r2SCAN+rVV10 predicts that Sr2CdBiSb [Cmc2_1, No. 36] has a volume of 34 Å³ per atom.
r2SCAN predicts that FeNi2Ir [P4/mmm, No. 123] has a volume-normalised absorption cross-section of a small spherical particle in water over 400–700 nm of 10 μm²/μm³ and a volume-normalised absorption cross-section of a small spherical particle in water over 700–1350 nm of 3.4 μm²/μm³.